Calculated properties

RPBE run on Ir diffusion within the Σ5 symmetric tilt grain boundary with (210) boundary plane and [001] tilt axis in fcc Rh (remark: the same calculation in r2SCAN missed its lab check; may depend on the cell's width) finished: Em of the substitutional Ir–Rh vacancy pair along [001] = 1.20 eV